Crystal; Space group; System; Theory; Remark; Result
avogadrite (KBF4); Pnma; (001) surface, 10.5 Å film; PBEsol; -; IP 8.82 eV
monoclinic Al2B2PSb2As; Cm; -; PBEsol; doubtful: it relaxed to a cell whose proportions differ from the given one's by over 8%; "N(E) within ~0.4 eV of E_F 0.180 states/eV per atom; energy relative to the composition-weighted average of Al2B2PAs3 and Al2B2PSb3 in their Cm forms 70.52 meV per atom"
BiGaO3; R-3; (11-20) surface, 10.3 Å film; HISS; doubtful: it includes the strain energy of another functional's geometry; γ_surf 0.68 J/m^2
cubic calcium hexafluorotitanate; Fm-3m; (001)-oriented surface, 12.3 Å thick film; HISS; -; E_vac − E_CBM 3.92 eV
orthorhombic TiSiC2; Pmc21; -; r2SCAN; -; calculated direct band gap 0.877 eV
hexagonal ordered VCl1.5Br1.5; P-62m; cadmium incorporated on the vanadium sublattice (Cd_V), 1-in-6 replacement; HSE06+D3(BJ); -; "net spin magnetization integrated over the cell 9 Bohr magnetons; max. atomic spin moment m_s 1.919 Bohr magnetons"
monoclinic ordered CoSn0.5Ge0.5; P21/c; (001)-oriented surface, 13.4 Å thick film; PBEsol; -; work function φ 4.43 eV
α-tin(II) sulfide; -; molybdenum incorporated on the tin sublattice (Mo_Sn), 1-in-16 replacement; r2SCAN+rVV10; doubtful: the moment doesn't fit the electron count, so bands are partly filled on this k-mesh; "net spin magnetization integrated over the cell 3.667 Bohr magnetons; max. atomic spin moment m_s 2.399 Bohr magnetons"